hexavanadium tridecaoxide in No. 12 was studied in r²SCAN, where its G-modulus equals 74 GPa and its Young's modulus of elasticity equals 196 GPa.